Calculated properties

r2SCAN + spin-orbit coupling predicts that ZnIn₂TeS₃ [#1] has a undoped conductivity over relaxation time (best conducting, 900 K) of 0.00056 ×10¹⁸ per Ω m s, a undoped conductivity over relaxation time (second, 900 K) of 0.00032 ×10¹⁸ per Ω m s and a undoped conductivity over relaxation time (third, 900 K) of 0.00032 ×10¹⁸ per Ω m s.
DFT (r2SCAN) predicts that Ruddlesden-Popper Sr2TiO4 [I4/mmm] has a Frohlich mass (hole) of 1.8 m_e and a Frohlich mass (electron) of 0.94 m_e.
DFT (r2SCAN) gives the V-Pd compound VPd₃ [#221] (T = 300 K) a cubic forces at classical thermal displacements percent of harmonic of 17, a four phonon percent of heat carrying phonons scattering of 9 and a tunnelling percent of conductivity of 4.
r2SCAN and HSE06 gives the scandium chromium nitride ScCrN₂ [#166] a strongest infrared line of 490 cm-1, a strongest infrared line's intensity of 3888 km/mol, a total infrared intensity of 6161 km/mol and a highest polar longitudinal frequency of 718 cm-1.
r2SCAN + spin-orbit coupling predicts that hole-type charge carriers in tetragonal silver mercuric iodide has a Seebeck coefficient at 600 K (doping 1e+18 per cm³) of 621 μV/K, a Seebeck coefficient at 600 K (doping 1e+19 per cm³) of 423 μV/K, a Seebeck coefficient at 600 K (doping 1e+20 per cm³) of 234 μV/K and a Seebeck coefficient at 600 K (doping 1e+21 per cm³) of 85 μV/K.
r2SCAN + spin-orbit coupling predicts that delafossite copper indium oxide (remark: The undoped crystal's own electrons and holes change the coefficient by 10 μV/K or more up to 10¹⁹ per cm³ at 600 K and up to 10²⁰ at 900 K, and the second set's often at heavier doping and lower temperature too. Those values, of which some even have their sign reversed, hang on the gap, and on giving electrons and holes the same relaxation time. r2SCAN usually makes a gap too narrow. HSE06 gives these bands a gap of 1.68 eV) has a undoped Seebeck coefficient (a, 600 K) of -256 μV/K, a undoped Seebeck coefficient (a, 900 K) of -160 μV/K, a undoped Seebeck coefficient (c, 600 K) of -520 μV/K and a undoped Seebeck coefficient (c, 900 K) of -365 μV/K.
DFT (r2SCAN) predicts that boron monophosphide (BP) [#166] has a highest phonon frequency of 848 cm-1, a mean phonon frequency of 541 cm-1, a Debye temperature of the mean phonon frequency of 1038 K, a widest phonon gap of 0 cm-1, a zero point energy of 100.6 meV/atom and an isochoric specific heat at 298 K of 0.703 J/(g K). In the lab, BP (zincblende, F-43m) shows a Debye temperature of 1025 K.
r2SCAN+U predicts that rhombohedral cobalt zirconium hexafluoride (T = 300 K) has a cubic forces at classical thermal displacements percent of harmonic of 21, a four phonon percent of heat carrying phonons scattering of 23 and a tunnelling percent of conductivity of 16.
DFT (r2SCAN) gives ordered Sc₀.₁₂₅Al₀.₈₇₅N [#8] a rms displacement along one axis at 298 K (Sc) of 0.059 Å, a rms displacement along one axis at 298 K (Al) of 0.058 Å and a rms displacement along one axis at 298 K (N) of 0.061 Å.
r2SCAN + spin-orbit coupling gives Pd3Bi2Se2 [C2/m] (remark: The undoped crystal's own electrons and holes change the coefficient by 10 μV/K or more up to 10²¹ per cm³ at 300 K, up to 10²¹ at 600 K and up to 10²¹ at 900 K, and the second set's often at heavier doping and lower temperature too. Those values, of which some even have their sign reversed, hang on the overlap, and on giving electrons and holes the same relaxation time. r2SCAN can close a real gap. HSE06 gives these bands no gap) a undoped Seebeck coefficient (best conducting, 300 K) of -7 μV/K, a undoped Seebeck coefficient (best conducting, 600 K) of -13 μV/K, a undoped Seebeck coefficient (best conducting, 900 K) of -17 μV/K, a undoped Seebeck coefficient (second, 300 K) of -7 μV/K, a undoped Seebeck coefficient (second, 600 K) of -13 μV/K and a undoped Seebeck coefficient (second, 900 K) of -17 μV/K.
r2SCAN+U predicts that FeSn(BO₃)₂ [#2] (T = 300 K) has a cubic forces at classical thermal displacements percent of harmonic of 13, a four phonon percent of heat carrying phonons scattering of 4 and a tunnelling percent of conductivity of 2.
DFT (r2SCAN) predicts that ZnAs2 [I4122] has a strongest Raman line of 229 cm-1, a strongest Raman line percent of area of 46, a strongest Raman line efficiency of 35000 ×10⁻⁹ per cm per sr, a total Raman efficiency of 77000 ×10⁻⁹ per cm per sr and a mean electronic permittivity of 14.28.
DFT (r2SCAN) gives Ta₄AlC₃ MAX phase a rms displacement at 298 K (Ta, c) of 0.049 Å, a rms displacement at 298 K (Ta, perpendicular to c) of 0.048 Å, a rms displacement at 298 K (Al, c) of 0.058 Å, a rms displacement at 298 K (Al, perpendicular to c) of 0.092 Å, a rms displacement at 298 K (C, c) of 0.058 Å and a rms displacement at 298 K (C, perpendicular to c) of 0.056 Å.
r2SCAN + spin-orbit coupling gives n-type conduction in cadmium zinc oxide CdZn₂O₃ [#9] (remark: The undoped crystal's own electrons and holes change the coefficient by 10 μV/K or more up to 10¹⁸ per cm³ at 900 K, and the second set's often at heavier doping and lower temperature too. Those values hang on the gap, and on giving electrons and holes the same relaxation time. r2SCAN usually makes a gap too narrow. HSE06 gives these bands a gap of 1.72 eV) a Seebeck coefficient at 900 K (doping 1e+18 per cm³) of -249 μV/K, a Seebeck coefficient at 900 K (doping 1e+19 per cm³) of -200 μV/K and a Seebeck coefficient at 900 K (doping 1e+20 per cm³) of -80 μV/K.
DFT (r2SCAN) predicts that lanthanum pentaborate (LaB₅O₉) [#14] (T = 300 K) has a median free path (heat carriers) of 39 nm, a median speed (heat carriers) of 3.1 km/s and a median lifetime (heat carriers) of 10 ps.
r2SCAN + spin-orbit coupling predicts that hole-type charge carriers in barium platinum phosphide BaPt₂P₃ [#14] (remark: The undoped crystal's own electrons and holes change the coefficient by 10 μV/K or more up to 10¹⁸ per cm³ at 300 K, up to 10²⁰ at 600 K and up to 10²⁰ at 900 K, and the second set's often at heavier doping and lower temperature too. Those values hang on the gap, and on giving electrons and holes the same relaxation time. r2SCAN usually makes a gap too narrow. HSE06 gives these bands a gap of 0.46 eV) has a Seebeck coefficient at 600 K (doping 1e+18 per cm³) of 43 μV/K, a Seebeck coefficient at 600 K (doping 1e+19 per cm³) of 122 μV/K, a Seebeck coefficient at 600 K (doping 1e+20 per cm³) of 214 μV/K and a Seebeck coefficient at 600 K (doping 1e+21 per cm³) of 91 μV/K.